{"formula": "amorphous HfO2 with 6.7 F/nm²", "case": "top Hf atom (originally bonded to 5 F and 1 O) carrying 2 I (the surface has 2 F fewer), periodic surface cell, 1.19 nm² in area", "xc": "r²SCAN+rVV10", "remark": "a state may be metastable; one patch of a glass that a learned potential made; the surface is metastable, as it has a lower form", "q_Bader(Hf) [e]": 2.66, "total Bader charge of the ligands [e]": -1.16, "outward atomic displacement of Hf [Å]": 0.06, "minimum bond length of the Hf atom to the surface [Å]": 1.99, "no. of Hf-surface bonds left": 5}
{"formula": "amorphous HfF4", "case": "top Hf atom (originally bonded to 6 F) carrying 1 H (the surface has 1 F fewer), 1.39 nm² cell", "xc": "r²SCAN+rVV10", "remark": "one site of one small amorphous model", "q_Bader(Hf) [e]": 2.75, "outward atomic displacement of Hf [Å]": 0.01, "minimum bond length of the Hf atom to the surface [Å]": 2.05, "no. of Hf-surface bonds left": 4}
{"formula": "HfF4(100) with one added HfF4 unit", "case": "added Hf atom (originally bonded to 6 F) carrying 4 hfac (the surface has 4 F fewer), periodic surface cell, 1.52 nm² in area", "xc": "r²SCAN+rVV10", "remark": "crowded by its periodic images", "q_Bader(Hf) [e]": 2.83, "total Bader charge of the ligands [e]": -2.74, "outward atomic displacement of Hf [Å]": 1.87, "minimum bond length of the Hf atom to the surface [Å]": 2.20, "no. of Hf-surface bonds left": 1}